DFT (PBEsol) predicts that Ni3ZnGaGe (P-6m2) has an electrical resistivity due to phonon scattering at 300 K along the least resistive direction of 4.15 uOhm cm, a maximum-to-minimum directional resistivity ratio of 5.82 and a resistivity of a square wire of width 8 nm at 300 K of 7.2 uOhm cm.
DFT (PBEsol) gives trigonal BeCuScP2 (P3m1) an electrical resistivity due to phonon scattering at 300 K along the least resistive direction of 47.42 uOhm cm, a maximum-to-minimum directional resistivity ratio of 1.08, a Ziman resistivity ρe-ph at T = 77 K of 4.48 uOhm cm, a phonon-limited (1/ρ)(dρ/dT) at T = 300 K of 0.418 % per K, a Drude transport lifetime τtr at T = 300 K of 33.4 fs and a DFT-PBEsol intraband plasma frequency of 1.72 eV.
r2SCAN meta-GGA predicts that hexagonal AgPd3Li4 (P-6m2) has an electrical resistivity due to phonon scattering at 300 K along the least resistive direction of 3.21 uOhm cm, a maximum-to-minimum directional resistivity ratio of 3.05, a phonon contribution to the resistivity at 77 K (Ziman formula, r2SCAN meta-GGA) of 0.65 uOhm cm, a phonon-limited temperature coefficient of resistivity α (r2SCAN, 300 K) of 0.37 % per K, an electron transport lifetime τtr at 300 K (Drude model, r2SCAN) of 32.9 fs and a ħω_p (r²SCAN) of 6.00 eV.
DFT (PBEsol) predicts that hexagonal BeThSi (P6_3/mmc) has an electrical resistivity due to phonon scattering at 300 K along the least resistive direction of 9.65 uOhm cm, a maximum-to-minimum directional resistivity ratio of 1.46, a Ziman resistivity ρe-ph at T = 77 K of 1.27 uOhm cm, a phonon-limited (1/ρ)(dρ/dT) at T = 300 K of 0.41 % per K, a Drude transport lifetime τtr at T = 300 K of 47.6 fs and a DFT-PBEsol intraband plasma frequency of 3.09 eV.
DFT (PBEsol) gives hexagonal PtYP (P-6m2) an electrical resistivity due to phonon scattering at 300 K along the least resistive direction of 26.67 uOhm cm, a maximum-to-minimum directional resistivity ratio of 1.22 and a resistivity of a square wire of width 8 nm at 300 K of 35.5 uOhm cm.
DFT (PBEsol) predicts that trigonal Al2YGe2 (P-3m1) has an electrical resistivity due to phonon scattering at 300 K along the least resistive direction of 11.72 uOhm cm, a maximum-to-minimum directional resistivity ratio of 8.09, a Ziman resistivity ρe-ph at T = 77 K of 2.64 uOhm cm, a phonon-limited (1/ρ)(dρ/dT) at T = 300 K of 0.37 % per K, a Drude transport lifetime τtr at T = 300 K of 13.2 fs and a DFT-PBEsol intraband plasma frequency of 4.74 eV.
r2SCAN meta-GGA predicts that Li4MgInSn4 (P4/mmm) has an electrical resistivity due to phonon scattering at 300 K along the least resistive direction of 9.27 uOhm cm, a maximum-to-minimum directional resistivity ratio of 2.79, a phonon contribution to the resistivity at 77 K (Ziman formula, r2SCAN meta-GGA) of 2.33 uOhm cm, a phonon-limited temperature coefficient of resistivity α (r2SCAN, 300 K) of 0.35 % per K, an electron transport lifetime τtr at 300 K (Drude model, r2SCAN) of 7.2 fs and a ħω_p (r²SCAN) of 7.57 eV.
DFT (PBEsol) gives Ba2Al2GeSi (P-6m2) an electrical resistivity due to phonon scattering at 300 K along the least resistive direction of 89.33 uOhm cm, a maximum-to-minimum directional resistivity ratio of 3.78, a Ziman resistivity ρe-ph at T = 77 K of 26.12 uOhm cm, a phonon-limited (1/ρ)(dρ/dT) at T = 300 K of 0.34 % per K, a Drude transport lifetime τtr at T = 300 K of 3.5 fs and a DFT-PBEsol intraband plasma frequency of 3.43 eV.
DFT (PBEsol) gives Li2BeSi (R-3m) an electrical resistivity due to phonon scattering at 300 K along the least resistive direction of 17.88 uOhm cm, a maximum-to-minimum directional resistivity ratio of 10.18, a Ziman resistivity ρe-ph at T = 77 K of 2.22 uOhm cm, a phonon-limited (1/ρ)(dρ/dT) at T = 300 K of 0.46 % per K, a Drude transport lifetime τtr at T = 300 K of 23.7 fs and a DFT-PBEsol intraband plasma frequency of 2.84 eV.
DFT (PBEsol) gives hexagonal BiY (P6_3/mmc) an electrical resistivity due to phonon scattering at 300 K along the least resistive direction of 23.68 uOhm cm, a maximum-to-minimum directional resistivity ratio of 1.43, a Ziman resistivity ρe-ph at T = 77 K of 4.77 uOhm cm, a phonon-limited (1/ρ)(dρ/dT) at T = 300 K of 0.35 % per K, a Drude transport lifetime τtr at T = 300 K of 32.3 fs and a DFT-PBEsol intraband plasma frequency of 2.40 eV.
DFT (PBEsol) gives cubic PbSc3N (Pm-3m) an electrical resistivity due to phonon scattering at 300 K along the least resistive direction of 35.11 uOhm cm, a maximum-to-minimum directional resistivity ratio of 1.00 and a resistivity of a square wire of width 8 nm at 300 K of 54.5 uOhm cm.
DFT (PBEsol) gives hexagonal PtSr (P6_3/mmc) an electrical resistivity due to phonon scattering at 300 K along the least resistive direction of 12.09 uOhm cm, a maximum-to-minimum directional resistivity ratio of 2.79 and a resistivity of a square wire of width 8 nm at 300 K of 22.5 uOhm cm.
r2SCAN meta-GGA predicts that tetragonal AgPdTh4 (I422) has an electrical resistivity due to phonon scattering at 300 K along the least resistive direction of 46.00 uOhm cm.
DFT (PBEsol) gives rock-salt ThN an electrical resistivity due to phonon scattering at 300 K along the least resistive direction of 12.20 uOhm cm, a maximum-to-minimum directional resistivity ratio of 1.00, a Ziman resistivity ρe-ph at T = 77 K of 1.28 uOhm cm, a phonon-limited (1/ρ)(dρ/dT) at T = 300 K of 0.41 % per K, a Drude transport lifetime τtr at T = 300 K of 9.0 fs and a DFT-PBEsol intraband plasma frequency of 6.67 eV.
DFT (PBEsol) gives hexagonal Ni2Ac2Br (P-6m2) an electrical resistivity due to phonon scattering at 300 K along the least resistive direction of 50.62 uOhm cm, a maximum-to-minimum directional resistivity ratio of 8.21, a Ziman resistivity ρe-ph at T = 77 K of 14.83 uOhm cm, a phonon-limited (1/ρ)(dρ/dT) at T = 300 K of 0.35 % per K, a Drude transport lifetime τtr at T = 300 K of 9.8 fs and a DFT-PBEsol intraband plasma frequency of 2.64 eV.
r2SCAN meta-GGA predicts that CaTaN2 (R-3m) has an electrical resistivity due to phonon scattering at 300 K along the least resistive direction of 53.61 uOhm cm, a maximum-to-minimum directional resistivity ratio of 1.84, a phonon contribution to the resistivity at 77 K (Ziman formula, r2SCAN meta-GGA) of 10.62 uOhm cm, a phonon-limited temperature coefficient of resistivity α (r2SCAN, 300 K) of 0.388 % per K, an electron transport lifetime τtr at 300 K (Drude model, r2SCAN) of 2.7 fs and a ħω_p (r²SCAN) of 5.35 eV.
DFT (PBEsol) gives tetragonal Rh2RuHf2Mg (P4/mmm) an electrical resistivity due to phonon scattering at 300 K along the least resistive direction of 21.05 uOhm cm, a maximum-to-minimum directional resistivity ratio of 1.08, a Ziman resistivity ρe-ph at T = 77 K of 3.48 uOhm cm, a phonon-limited (1/ρ)(dρ/dT) at T = 300 K of 0.362 % per K, a Drude transport lifetime τtr at T = 300 K of 44.6 fs and a DFT-PBEsol intraband plasma frequency of 2.23 eV.
DFT (PBEsol) predicts that Sc2NiZn (Fm-3m) has an electrical resistivity due to phonon scattering at 300 K along the least resistive direction of 28.30 uOhm cm, a maximum-to-minimum directional resistivity ratio of 1.00 and a resistivity of a square wire of width 8 nm at 300 K of 38.6 uOhm cm.
DFT (PBEsol) gives tetragonal Ir2CsP2 (I4/mmm) an electrical resistivity due to phonon scattering at 300 K along the least resistive direction of 15.82 uOhm cm, a maximum-to-minimum directional resistivity ratio of 5.86, a Ziman resistivity ρe-ph at T = 77 K of 3.20 uOhm cm, a phonon-limited (1/ρ)(dρ/dT) at T = 300 K of 0.38 % per K, a Drude transport lifetime τtr at T = 300 K of 18.9 fs and a DFT-PBEsol intraband plasma frequency of 3.44 eV.
DFT (PBEsol) predicts that cubic Al3Rh4Mg (Im-3m) has an electrical resistivity due to phonon scattering at 300 K along the least resistive direction of 2.97 uOhm cm, a maximum-to-minimum directional resistivity ratio of 1.00 and a resistivity of a square wire of width 8 nm at 300 K of 27.9 uOhm cm.
DFT (PBEsol) gives hexagonal Ni6NbSb (P-6m2) an electrical resistivity due to phonon scattering at 300 K along the least resistive direction of 25.18 uOhm cm, a maximum-to-minimum directional resistivity ratio of 1.88, a Ziman resistivity ρe-ph at T = 77 K of 5.06 uOhm cm, a phonon-limited (1/ρ)(dρ/dT) at T = 300 K of 0.37 % per K, a Drude transport lifetime τtr at T = 300 K of 15.4 fs and a DFT-PBEsol intraband plasma frequency of 2.95 eV.
DFT (PBEsol) predicts that orthorhombic Al5GaZr2 (Immm) has an electrical resistivity due to phonon scattering at 300 K along the least resistive direction of 8.69 uOhm cm, a maximum-to-minimum directional resistivity ratio of 2.24, a Ziman resistivity ρe-ph at T = 77 K of 1.09 uOhm cm, a phonon-limited (1/ρ)(dρ/dT) at T = 300 K of 0.393 % per K, a Drude transport lifetime τtr at T = 300 K of 23.4 fs and a DFT-PBEsol intraband plasma frequency of 4.41 eV.
DFT (PBEsol) gives ThB2 (P6/mmm) an electrical resistivity due to phonon scattering at 300 K along the least resistive direction of 10.42 uOhm cm, a maximum-to-minimum directional resistivity ratio of 1.22, a Ziman resistivity ρe-ph at T = 77 K of 1.23 uOhm cm, a phonon-limited (1/ρ)(dρ/dT) at T = 300 K of 0.46 % per K, a Drude transport lifetime τtr at T = 300 K of 17.5 fs and a DFT-PBEsol intraband plasma frequency of 4.87 eV.
DFT (PBEsol) gives tetragonal Cu2HfSi2 (I4/mmm) an electrical resistivity due to phonon scattering at 300 K along the least resistive direction of 22.17 uOhm cm, a maximum-to-minimum directional resistivity ratio of 1.41 and a resistivity of a square wire of width 8 nm at 300 K of 50.6 uOhm cm.
DFT (PBEsol) gives tetragonal Zr3C2N (I4/mmm) an electrical resistivity due to phonon scattering at 300 K along the least resistive direction of 14.58 uOhm cm, a maximum-to-minimum directional resistivity ratio of 1.04 and a resistivity of a square wire of width 8 nm at 300 K of 23.1 uOhm cm.
r2SCAN meta-GGA gives tetragonal TiZrAs (I4/mmm) an electrical resistivity due to phonon scattering at 300 K along the least resistive direction of 15.22 uOhm cm.
DFT (PBEsol) gives AuBe (P213) an electrical resistivity due to phonon scattering at 300 K along the least resistive direction of 22.90 uOhm cm, a maximum-to-minimum directional resistivity ratio of 1.00, a Ziman resistivity ρe-ph at T = 77 K of 2.97 uOhm cm, a phonon-limited (1/ρ)(dρ/dT) at T = 300 K of 0.40 % per K, a Drude transport lifetime τtr at T = 300 K of 8.5 fs and a DFT-PBEsol intraband plasma frequency of 5.00 eV.
r2SCAN meta-GGA gives hexagonal SnPt2Sb (P-6m2) an electrical resistivity due to phonon scattering at 300 K along the least resistive direction of 12.34 uOhm cm.
DFT (PBEsol) predicts that KZn4SnAs2 (R-3m) has an electrical resistivity due to phonon scattering at 300 K along the least resistive direction of 28.04 uOhm cm, a maximum-to-minimum directional resistivity ratio of 197.37, a Ziman resistivity ρe-ph at T = 77 K of 9.44 uOhm cm, a phonon-limited (1/ρ)(dρ/dT) at T = 300 K of 0.34 % per K, a Drude transport lifetime τtr at T = 300 K of 8.2 fs and a DFT-PBEsol intraband plasma frequency of 3.76 eV.
DFT (PBEsol) gives hexagonal PtRe2 (P6_3/mmc) an electrical resistivity due to phonon scattering at 300 K along the least resistive direction of 9.71 uOhm cm, a maximum-to-minimum directional resistivity ratio of 2.05 and a resistivity of a square wire of width 8 nm at 300 K of 17.2 uOhm cm.
DFT (PBEsol) gives tetragonal Ru2YP2 (I4/mmm) an electrical resistivity due to phonon scattering at 300 K along the least resistive direction of 11.18 uOhm cm, a maximum-to-minimum directional resistivity ratio of 2.31, a Ziman resistivity ρe-ph at T = 77 K of 2.19 uOhm cm, a phonon-limited (1/ρ)(dρ/dT) at T = 300 K of 0.39 % per K, a Drude transport lifetime τtr at T = 300 K of 14.5 fs and a DFT-PBEsol intraband plasma frequency of 4.33 eV.
DFT (PBEsol) predicts that cubic PdNaH3 (Pm-3m) has an electrical resistivity due to phonon scattering at 300 K along the least resistive direction of 2.42 uOhm cm, a maximum-to-minimum directional resistivity ratio of 1.00, a Ziman resistivity ρe-ph at T = 77 K of 0.10 uOhm cm, a phonon-limited (1/ρ)(dρ/dT) at T = 300 K of 0.83 % per K, a Drude transport lifetime τtr at T = 300 K of 44.2 fs and a DFT-PBEsol intraband plasma frequency of 6.77 eV.